First-principles data

Q: What does rev-vdW-DF2 give for NH$_3$ on Mo(110) in the presence of preadsorbed Cp (1.7 × 10¹⁴ cm⁻²) (lateral cell area: 1.75 nm²)?
A: The net Bader charge of the adsorbate is 0.02 e, the work function change upon adsorption, ΔΦ is -0.27 eV and the upper end of the adsorbate's harmonic vibrational spectrum is 3423 cm^-1.

Task: estimate the r²SCAN+rVV10 result for benzene adsorbed on amorphous SiO2 with 4.1 F per nm² (coverage 0.69 × 10¹⁴ cm⁻², molecular state) (remark: one small patch, and a learned potential made the glass; the surface is metastable, as it has a lower form).
Answer: net Bader charge of the adsorbate 0.04 e and vacuum energy level shift on adsorption -0.08 eV

Task: estimate the r²SCAN+rVV10 result for HF/Ru(10$\bar{1}$0), clean surface (coverage 1.09 × 10¹⁴ cm⁻², molecular state).
Answer: net Bader charge of the adsorbate -0.06 e and adsorption-induced work function change 0.04 eV

Task: estimate the rev-vdW-DF2 result for cyclo-CH(O)CHCH$_2$CH$_2$CHCH adsorbed on Rh(211).
Answer: net Bader charge of the adsorbate -0.51 e, work-function difference between the surface with and without the adsorbate, one adsorbate per 1.07 nm² -0.54 eV and upper end of the adsorbate's harmonic vibrational spectrum 3033 cm^-1